{"compound": "Ga₅Al₃Se₅S₃", "space_group": "P3m1", "system": "uniaxial strain ∥ [1-100]: -0.75%", "method": "rev-vdW-DF2", "mean atomic volume [Å³ per atom]": 23.7}
{"compound": "KAgO₂", "space_group": "Pmmm", "method": "vdW-DF2", "mean atomic volume [Å³ per atom]": 17.4}
{"compound": "Hf₃CrSe₈", "space_group": "P-3m1", "method": "rev-vdW-DF2", "mean atomic volume [Å³ per atom]": 23.5}
{"compound": "Co₇Ni₃", "space_group": "C2/m", "method": "SevenNet-l3i5 (machine-learned potential)", "mean atomic volume [Å³ per atom]": 10.8}